Simulation summary

## amorphous InGaZnO4, O atom (bonded to 1 In and 2 Ga; 3.97 Å from the defect) at interstitial H (charge -1; as H on metal; nearest metals Zn at 1.7 Å, In at 1.9 Å, Zn at 2.6 Å, Zn at 3.4 Å and Ga at 3.4 Å)
r2SCAN results
remark: such values missed their lab check; a learned potential made the glass; usually not the lowest form at this charge
C_Q(¹⁷O): 5.74 MHz
ηQ: 0.36

## amorphous phase of In-Ga-Zn-O with 3:1:1 cation stoichiometry, O atom (bonded to 1 In, 1 Ga and 1 Zn; 2.92 Å from the defect) at an O vacancy holding one H (charge +1; as H on metal; the missing O was bonded to 1 In and 3 Zn; nearest metals Zn at 2.0 Å, Zn at 2.1 Å, Zn at 2.4 Å, In at 2.5 Å and In at 3.0 Å)
LAK on r2SCAN geometries results
remark: such values missed their lab check; a learned potential made the glass
C_Q(¹⁷O): 4.24 MHz

## amorphous phase of In-Ga-Zn-O with 2:2:1 cation stoichiometry, O atom (bonded to 2 In and 1 Ga; 3.92 Å from the defect) at interstitial H (charge -1; as H on metal; nearest metals In at 1.9 Å, In at 2.0 Å, Zn at 2.5 Å, Ga at 2.7 Å and Zn at 3.1 Å)
r2SCAN results
remark: such values missed their lab check; a learned potential made the glass; usually not the lowest form at this charge; includes a lasting rearrangement of the glass
C_Q(¹⁷O): 4.25 MHz
ηQ: 0.19

## amorphous phase of In-Ga-Zn-O with 1:1:2 cation stoichiometry, O atom (bonded to 2 In and 1 Zn; 2.58 Å from the defect) at an O vacancy holding two H (charge 0; as two H on metals; the missing O was bonded to 2 In and 2 Zn; nearest metals Zn at 1.8 Å, In at 2.2 Å, In at 2.4 Å, Zn at 3.0 Å and Ga at 3.4 Å)
r2SCAN results
remark: such values missed their lab check; a learned potential made the glass
C_Q(¹⁷O): 4.83 MHz
ηQ: 0.50